1. trigonal SnSi11 (space group P3m1, #156): TPSS near-Fermi-level density of states (DOS, window half-width ≈ 0.4 eV) 0.097 states/eV per atom
2. monoclinic InPt2F8 (space group C2/m, #12): PBEsol near-Fermi-level density of states (DOS, window half-width ≈ 0.4 eV) 0.266 states/eV per atom
3. monoclinic Al3CuCo2 (space group C2/m, #12): PBEsol near-Fermi-level density of states (DOS, window half-width ≈ 0.4 eV) 0.519 states/eV per atom, degree of spin polarisation around E_F 0.27 %, ω_max(Γ) of the simulation cell 378.5 cm^-1, highest spin magnetic moment among all atomic sites 0.249 Bohr magnetons
4. BaNiRuGe2 (space group F222): LDA near-Fermi-level density of states (DOS, window half-width ≈ 0.4 eV) 0.413 states/eV per atom